First-principles data

1. TeP2O6ClF in P3: r2SCAN+rVV10 cell volume per atom 16 Å³ per atom
2. Ba3SnCl2, (010)-cut slab, roughly 10 angstroms thick, using the ordered phase's crystallographic axes, outermost barium atoms replaced by lead: PBEsol mean distance to the closest neighbouring atom 3.002 Å, thickness t measured between outermost atomic centres 7.519 Å, distance from a substituent to the closest unsubstituted atom of the slab 2.870 Å
3. HfTiMoCo in F-43m, Ru substituting for Co, 1 in 8: HSE06 average DOS within approximately ±0.4 eV of the Fermi level 0.528 states/eV per atom
4. rhombohedral CaNiO3 in R-3c, sodium-on-calcium substitution (NaCa), site fraction 1/8: r2SCAN lattice parameter a 5.286 Å, lattice parameter c 12.38 Å, mean dopant–neighbour distance over the 3 closest atoms 2.206 Å, change in average atomic volume -0.528 %